Calculated properties

[DFT (PBEsol)] single In adatom at a close-packed step of Rh(100) (remark: the same calculation in r2SCAN+rVV10 missed its lab check on barriers): activation energy for adatom hopping on the upper terrace = 0.562 eV, hop barrier for an adatom attached at the step's foot, moving along the step = 0.398 eV, step-descent barrier by hopping, from the upper step edge = 0.804 eV, Schwoebel barrier for hopping over the step edge (descent saddle less terrace saddle) = 0.315 eV
[DFT (PBEsol)] single Ti adatom at a close-packed step of Ag(100) (remark: the same calculation in r2SCAN+rVV10 missed its lab check on barriers; the adatom is metastable, as it's lower once it enters or rearranges the surface): activation energy for adatom hopping on the upper terrace = 0.669 eV, hop barrier for an adatom attached at the step's foot, moving along the step = 0.398 eV, step-descent barrier by hopping, from the upper step edge = 1.085 eV, Schwoebel barrier for hopping over the step edge (descent saddle less terrace saddle) = 0.531 eV, step-down diffusion barrier via atomic exchange, relative to the upper-edge site = 0.290 eV, saddle-point energy for step descent by exchange relative to the terrace-diffusion saddle point = -0.264 eV
[r2SCAN+rVV10] single Mg adatom at a close-packed step of W(110) (remark: this method missed its lab check on barriers; the slab's magnetism may be an artefact): activation energy for adatom hopping on the upper terrace = 0.254 eV, hop barrier for an adatom attached at the step's foot, moving along the step = 0.276 eV, step-descent barrier by hopping, from the upper step edge = 0.602 eV, Schwoebel barrier for hopping over the step edge (descent saddle less terrace saddle) = 0.437 eV
[r2SCAN+rVV10] single Cr adatom at an A step (with a square microfacet) of Ir(111) (remark: this method missed its lab check on barriers): activation energy for adatom hopping on the upper terrace = 0.149 eV, hop barrier for an adatom attached at the step's foot, moving along the step = 0.594 eV, step-descent barrier by hopping, from the upper step edge = 0.358 eV, Schwoebel barrier for hopping over the step edge (descent saddle less terrace saddle) = 0.265 eV, step-down diffusion barrier via atomic exchange, relative to the upper-edge site = 0.937 eV, saddle-point energy for step descent by exchange relative to the terrace-diffusion saddle point = 0.843 eV
[DFT (PBEsol)] single Ti adatom at an A step (with a square microfacet) of Re(0001) (remark: the same calculation in r2SCAN+rVV10 missed its lab check on barriers): activation energy for adatom hopping on the upper terrace = 0.130 eV, hop barrier for an adatom attached at the step's foot, moving along the step = 0.367 eV, step-descent barrier by hopping, from the upper step edge = 0.707 eV, Schwoebel barrier for hopping over the step edge (descent saddle less terrace saddle) = 0.741 eV, step-down diffusion barrier via atomic exchange, relative to the upper-edge site = 0.872 eV, saddle-point energy for step descent by exchange relative to the terrace-diffusion saddle point = 0.906 eV
[RPBE] single Mg atom adsorbed at the B step edge (triangular microfacet) of Cu(111) (remark: the same calculation in r2SCAN+rVV10 missed its lab check on barriers): activation energy for adatom hopping on the upper terrace = 0.020 eV, hop barrier for an adatom attached at the step's foot, moving along the step = 0.165 eV, step-descent barrier by hopping, from the upper step edge = 0.353 eV, Schwoebel barrier for hopping over the step edge (descent saddle less terrace saddle) = 0.340 eV, step-down diffusion barrier via atomic exchange, relative to the upper-edge site = 0.231 eV, saddle-point energy for step descent by exchange relative to the terrace-diffusion saddle point = 0.218 eV
[r2SCAN+rVV10] a single Al adatom at a B step (with a triangular microfacet), with Ta in every second site of its edge, of Al(111) (remark: this method missed its lab check on barriers; the added element's arrangement is assumed): activation energy for adatom hopping on the upper terrace = 0.003 eV, hop barrier for an adatom attached at the step's foot, moving along the step = 0.460 eV, step-descent barrier by hopping, from the upper step edge = 0.234 eV, Schwoebel barrier for hopping over the step edge (descent saddle less terrace saddle) = -0.121 eV, step-down diffusion barrier via atomic exchange, relative to the upper-edge site = 0.120 eV, saddle-point energy for step descent by exchange relative to the terrace-diffusion saddle point = -0.235 eV
[RPBE] single Mo adatom at a close-packed step of Nb(110) (remark: the same calculation in r2SCAN+rVV10 missed its lab check on barriers; the adatom is metastable, as it's lower once it enters or rearranges the surface; the slab's magnetism may be an artefact): activation energy for adatom hopping on the upper terrace = 0.346 eV, hop barrier for an adatom attached at the step's foot, moving along the step = 0.376 eV, step-descent barrier by hopping, from the upper step edge = 1.527 eV, Schwoebel barrier for hopping over the step edge (descent saddle less terrace saddle) = 0.977 eV, step-down diffusion barrier via atomic exchange, relative to the upper-edge site = 0.254 eV, saddle-point energy for step descent by exchange relative to the terrace-diffusion saddle point = -0.297 eV
[RPBE] single Fe adatom at a close-packed step of V(110) (remark: the same calculation in r2SCAN+rVV10 missed its lab check on barriers; the adatom is metastable, as it's lower once it enters or rearranges the surface; the program warned about an electronic state; functionals disagree on its spin): activation energy for adatom hopping on the upper terrace = 0.231 eV, Schwoebel barrier for hopping over the step edge (descent saddle less terrace saddle) = 1.049 eV, saddle-point energy for step descent by exchange relative to the terrace-diffusion saddle point = 0.087 eV
[DFT (PBEsol)] single Pd atom adsorbed at the B step edge (triangular microfacet) of Ti(0001) (remark: the same calculation in r2SCAN+rVV10 missed its lab check on barriers): activation energy for adatom hopping on the upper terrace = 0.174 eV, hop barrier for an adatom attached at the step's foot, moving along the step = 0.015 eV, step-descent barrier by hopping, from the upper step edge = 1.217 eV, Schwoebel barrier for hopping over the step edge (descent saddle less terrace saddle) = 1.118 eV, step-down diffusion barrier via atomic exchange, relative to the upper-edge site = 0.303 eV, saddle-point energy for step descent by exchange relative to the terrace-diffusion saddle point = 0.204 eV
[r2SCAN+rVV10] a single Fe adatom at a close-packed step of fcc Co(100) (remark: this method missed its lab check on barriers): activation energy for adatom hopping on the upper terrace = 0.571 eV, hop barrier for an adatom attached at the step's foot, moving along the step = 0.334 eV, step-descent barrier by hopping, from the upper step edge = 0.895 eV, Schwoebel barrier for hopping over the step edge (descent saddle less terrace saddle) = 0.366 eV, step-down diffusion barrier via atomic exchange, relative to the upper-edge site = 0.651 eV, saddle-point energy for step descent by exchange relative to the terrace-diffusion saddle point = 0.122 eV
[DFT (PBEsol)] single Ta atom adsorbed at the B step edge (triangular microfacet) of Pt(111) (remark: the same calculation in r2SCAN+rVV10 missed its lab check on barriers; the adatom is metastable, as it's lower once it enters or rearranges the surface): activation energy for adatom hopping on the upper terrace = 0.183 eV, hop barrier for an adatom attached at the step's foot, moving along the step = 0.665 eV, Schwoebel barrier for hopping over the step edge (descent saddle less terrace saddle) = 1.108 eV, step-down diffusion barrier via atomic exchange, relative to the upper-edge site = 0.085 eV, saddle-point energy for step descent by exchange relative to the terrace-diffusion saddle point = 0.095 eV